Simulation summary

Crystal, Symmetry, System, Functional, Remark, Result
molybdenum phosphide MoP, "P-6m2, No. 187", "(11-20) slab, t_film = 6.4 Å", PBEsol, -, density of electronic states g(E) within roughly 0.2 eV on either side of the Fermi level 0.746 states/eV per atom
AuSn2, Fm-3m, "(111) surface, 11.6 Å film", revPBE, -, density of electronic states g(E) within roughly 0.2 eV on either side of the Fermi level 0.406 states/eV per atom
Ga3AsSb2, P3m1, -, PBE, doubtful, density of electronic states g(E) within roughly 0.2 eV on either side of the Fermi level 0.024 states/eV per atom
molybdenum iron boride MoFe2B4, "Immm, No. 71", -, LDA, -, density of electronic states g(E) within roughly 0.2 eV on either side of the Fermi level 0.560 states/eV per atom; spin polarisation of the electronic states near the Fermi level -60.01 %; largest local magnetic moment (spin contribution) 0.697 Bohr magnetons
rock-salt CHf, -, "(001) slab, t_film = 20.7 Å", PBE, -, density of electronic states g(E) within roughly 0.2 eV on either side of the Fermi level 0.113 states/eV per atom
B2 TiCo, Pm-3m, "(110) surface, 4.2 Å film", vdW-DF, -, density of electronic states g(E) within roughly 0.2 eV on either side of the Fermi level 0.903 states/eV per atom; largest local magnetic moment (spin contribution) 0.000 Bohr magnetons
tantalum silicide TaSi2, -, "(0001) film, t ≈ 9 Å, outermost Si atoms replaced with Sn", revPBE, -, density of electronic states g(E) within roughly 0.2 eV on either side of the Fermi level 0.695 states/eV per atom
LiRuGa2, Fm-3m, "(110) surface, 4.3 Å film", PBEsol, -, density of electronic states g(E) within roughly 0.2 eV on either side of the Fermi level 0.584 states/eV per atom
barium iron phosphide BaFe2P2, "I4/mmm, No. 139", "(100) slab, t_film = 7.6 Å", PBEsol, doubtful, density of electronic states g(E) within roughly 0.2 eV on either side of the Fermi level 1.254 states/eV per atom
C54-Si2Ti, -, "(001) slab, t_film = 8.6 Å", WC, -, density of electronic states g(E) within roughly 0.2 eV on either side of the Fermi level 0.769 states/eV per atom
ordered Hf0.5Ti0.5C, "P4/mmm, No. 123", "(110) slab, t_film = 6.7 Å", PBE, -, density of electronic states g(E) within roughly 0.2 eV on either side of the Fermi level 0.232 states/eV per atom
tungsten ruthenium nitride WRuN, "P4/nmm, No. 129", "(100) slab, t_film = 4.2 Å", PBE, -, density of electronic states g(E) within roughly 0.2 eV on either side of the Fermi level 0.704 states/eV per atom
SrPd2Ge2, I4/mmm, "(100) surface, 6.5 Å film", r2SCAN, -, density of electronic states g(E) within roughly 0.2 eV on either side of the Fermi level 0.469 states/eV per atom
Heusler Co2GaMn, "Fm-3m, No. 225", "(110) slab, t_film = 6.0 Å", PBEsol, -, density of electronic states g(E) within roughly 0.2 eV on either side of the Fermi level 0.962 states/eV per atom; spin polarisation of the electronic states near the Fermi level 4.66 %; largest local magnetic moment (spin contribution) 3.090 Bohr magnetons
orthorhombic PtSi, "Pnma, No. 62", "(010) slab, t_film = 3.6 Å", PBE, -, density of electronic states g(E) within roughly 0.2 eV on either side of the Fermi level 0.598 states/eV per atom
ordered Sc0.5In0.5N, -, "(11-20) film, ~8 Å thick ({110} of the parent cubic lattice), outermost N replaced by Sb", PBEsol, -, density of electronic states g(E) within roughly 0.2 eV on either side of the Fermi level 0.340 states/eV per atom